Mg2CdBr6·12H2O (space group R-3, No. 148) was studied in r²SCAN+rVV10, where its electrons per atom (filled shells, Br 4p) equals 5.6 and its band centre from the valence band top (filled shells, Br 4p) equals -0.69 eV.
GaIn2Ca2 (space group C2/m, No. 12) was studied in r2SCAN meta-GGA, where its electrons per atom (filled shells, Ga 4p) equals 2.6 and its band centre from the Fermi level (filled shells, Ga 4p) equals -2.57 eV.
Within r2SCAN meta-GGA, GaCoNb6 (space group Pm-3, No. 200) is found to have an electrons per atom (filled shells, Ga 4p) of 2.3 and a band centre from the Fermi level (filled shells, Ga 4p) of -2.86 eV.
CeTiAsO2 (space group Cmcm) was studied in r2SCAN meta-GGA, where its electrons per atom (filled shells, Ce 5d) equals 1.4, its band centre from the Fermi level (filled shells, Ce 5d) equals -4.83 eV, its electrons per atom (filled shells, Ce 4f) equals 1.1, its band centre from the Fermi level (filled shells, Ce 4f) equals -0.83 eV, its electrons per atom (filled shells, Ti 3d) equals 2.5 and its band centre from the Fermi level (filled shells, Ti 3d) equals -3.78 eV.